| formula | space group | case | theory | remark | result |
|---|---|---|---|---|---|
| RaAs2O6 | P-31m | (10-11) surface, 13.9 Å film | BEEF-vdW | - | computed E_gap 3.16 eV |
| Hf2S3Se | - | freestanding sheet | MS0 | - | electron affinity χ 5.14 eV |
| Ag3GeS4 | Pmn21 | neutral Ge vacancy, 32-atom cell, from the pure elements | SOGGA | doubtful: it includes the strain energy of another functional's geometry | formation energy 1.59 eV |
| CdZn2Te3(010) surface | Imm2 | film 13.2 angstroms in thickness | HISS | - | computed min. direct gap 2.574 eV |
| LaIrGe | P213 | (001) surface, 12.9 Å film | LDA | - | E_vac − EF 3.68 eV |
| monoclinic AlNbO4 | C2/m | - | HSE06 | - | computed widest band gap in the vicinity of the Fermi level 5.223 eV; computed gap between the highest occupied and lowest unoccupied levels 5.223 eV |
| Ag2ZnSnS4 | I-42m | magnesium at the tin position, on 1 of 4 sublattice sites | r2SCAN | - | energy of substitution -0.55 eV |
| KBiSSe(11-20) surface | R3m | film 6.2 angstroms in thickness | rMS-RPBEl | doubtful: it includes the strain energy of another functional's geometry | γ_surf 0.36 J m-2 |
| Cd2Sn2P3Sb | C2 | - | r2SCAN | - | computed E_gap 0.42 eV |
| In3GaAsSb3(11-20) surface | R3m | film 11.2 angstroms in thickness | PBEsol | - | γ_surf 0.45 J m-2 |
| AgAu2VSe4 | P-42m | - | PBEsol | - | E_f -0.24 eV per atom |
| CsSbF4(100) surface | C2 | film 15.1 angstroms in thickness | r2SCAN+D3(BJ)-ATM | - | γ_surf 0.17 J m-2 |
| Hf6Ga2N | P-3m1 | - | PET-OMAD-S (machine-learned potential) | - | elastic constant C44 44.56 GPa; largest normal-mode wavenumber at the simulation cell's Brillouin-zone center 529.2 cm⁻¹; polycrystalline Poisson's ratio ν (Hill average) 0.321; polycrystalline longitudinal elastic wave velocity vl 3.838 km s⁻¹; polycrystalline transverse sound velocity 1.970 km s⁻¹; ΘD (elastic) 251.8 K |
| Ti5NbCo6(001) surface | Immm | film 11.7 angstroms in thickness | r2SCAN | - | E_vac − EF 4.24 eV |
| Ba2Lu2O5 | C2/m | - | r2SCAN | - | computed E_gap 3.73 eV |
| BC8 Si | - | - | SCAN+rVV10 | - | computed gap between the highest occupied and lowest unoccupied levels 0.000 eV |
| GeSi5 | Pmn21 | nitrogen at the germanium position, on 1 of 4 sublattice sites | PBEsol | - | energy of substitution 0.90 eV |
| MoAl4 | Cm | copper at the molybdenum position (10-fold site), on 1 of 6 sublattice sites | r2SCAN+SOC | doubtful: it includes the strain energy of another functional's geometry | energy of substitution 1.55 eV |
| In2GaAl3P6 | P3m1 | neutral In vacancy (site 2 of 2), 36-atom cell | r2SCAN | doubtful | computed widest band gap in the vicinity of the Fermi level 0.723 eV |
| Ni5Si2 | P2/m | - | PBEsol | - | DOS within ~0.4 eV of EF 0.609 states/eV per atom |
| ScCo2Mg | Cmcm | - | MACE-MPA-0 (machine-learned potential) | - | Hill shear modulus 48.04 GPa; Hill Young's modulus EH 125.0 GPa; largest normal-mode wavenumber at the simulation cell's Brillouin-zone center 300.9 cm⁻¹; polycrystalline Poisson's ratio ν (Hill average) 0.301; polycrystalline longitudinal elastic wave velocity vl 5.637 km s⁻¹; polycrystalline transverse sound velocity 3.007 km s⁻¹ |
| SrAl2O4 | Ama2 | nitrogen at the oxygen position (site 1 of 3), 12.5% N doping | optB86b-vdW | - | total magnetic moment per cell 1 μ_B; maximum atom-resolved spin moment 0.500 μ_B |
| Ta5W | Cmmm | - | HSE06 | doubtful: it includes the strain energy of another functional's geometry | E_f -0.03 eV per atom |
| Sn6Ge5Si5 | P3m1 | gallium at the germanium position (site 3 of 5), on 1 of 15 sublattice sites | PET-OMAD-S+D3(BJ) (machine-learned potential) | - | energy of substitution 0.19 eV |